Calculated properties

With PBEsol, we obtain for YCu$_2$Zn (#62) a density of states within about 0.4 eV of the Fermi level of 0.531 states/eV per atom.

With MGGAC, we obtain for neutral Vac$_{Mn}$ in Mn$_2$Al$_5$ (#166) (28 atoms per supercell) a density of states within about 0.4 eV of the Fermi level of 0.354 states/eV per atom.

With r2SCAN, we obtain for Pt substituting for Pd in MgPdNiO4 (Imma) (1 in 4) a density of states within about 0.4 eV of the Fermi level of 0.182 states/eV per atom, a spin polarisation near the Fermi level of 31.27 %, a net spin moment of the cell of 7.868 μB and a largest spin moment on one atom of 1.655 μB.

With r2SCAN, we obtain for TiWCo$_4$ (#187) a density of states within about 0.4 eV of the Fermi level of 1.187 states/eV per atom, a spin polarisation near the Fermi level of -22.44 % and a largest spin moment on one atom of 1.581 μB.

With LDA, we obtain for F substituting for S (next to 2 Cu and 2 Ge) in Cu2GeS3 (Imm2) (1 in 15) a density of states within about 0.4 eV of the Fermi level of 0.263 states/eV per atom.

With PBEsol, we obtain for N$_{O}$ in Cu$_6$MoO$_8$ (#200) (site fraction 1/16) a density of states within about 0.4 eV of the Fermi level of 0.541 states/eV per atom, a spin polarisation near the Fermi level of -1.05 %, a net spin moment of the cell of 0.480 μB and a largest spin moment on one atom of 0.152 μB.

With OFR2, we obtain for Ta$_{Zr}$ (7-fold site) in Zr$_3$CoSi$_3$ (#12) (site fraction 1/18) a density of states within about 0.4 eV of the Fermi level of 0.543 states/eV per atom.

With r2SCAN+rVV10, we obtain for Lu$_{V}$ (site 3 of 3) in V$_5$S$_8$ (#12) (site fraction 1/10) a density of states within about 0.4 eV of the Fermi level of 0.402 states/eV per atom, a spin polarisation near the Fermi level of 95.69 %, a net spin moment of the cell of 16 μB and a largest spin moment on one atom of 1.980 μB.